Simulation summary

At the r2SCAN shifted to the HSE06 gap level, Li2CoAgH6 in P-3m1 shows a refractive index at long wavelengths of 2.04, an electronic permittivity of 4.16, a refractive index at 589 nm of 2.12, a birefringence at long wavelengths of 0.232, a birefringence at 589 nm of 0.274 and an onset of direct absorption at 1 per μm of 3.31 eV.